Computed values

[DFT-r2SCAN] monoclinic ZrO2 (P21/c), Sc–Ge defect pair (ScZr–GeZr), charge -1, atom: Sc with 7 O at 2.03 to 2.67 Å, part of the defect: ground-state Bader charge of Sc = 2.10 e
[DFT-PBEsol] bare α-quartz SiO2(0001), closed by siloxane bridges, band of the antisymmetric deformation of CH3 bonded to N (4 modes per cell) at the reacting site after the step SiMe3(NMe2) → SiMe3* + NMe2*, 1.4 nm² cell (remark: not checked against measurements; the product may have lower forms; rough, from few k-points): IIR per cell (in-plane, x + y) = 46 km/mol
[DFT-HSE06] monoclinic HfO2 (P21/c), S on O's site next to a vacancy of Hf, charge -1, spin 1/2, on the O site with 3 Hf at a mean 2.08 Å, about C1 symmetry, nucleus: O with 3 Hf at 2.03 to 2.18 Å, 5.01 Å from the atom with the most spin (remark: this charge is never the stable one; the sign means little, as η is near 1): ¹⁷O CQ = 0.84 MHz, quadrupolar asymmetry parameter ηQ = 0.90
[DD-PBE0 on HSE06 geometries] c-Si, Co–Ga defect pair (Co_i–Ga_Si), charge 0, spin 1, about C3v symmetry, nucleus: Si with 3 Si at 2.35 to 2.36 Å, 1 Ga at 2.45 Å and 1 Co at 2.72 Å, 2.72 Å from the atom with the most spin, mean of 3 alike: atomic spin population (Voronoi partitioning) = 0.016 electrons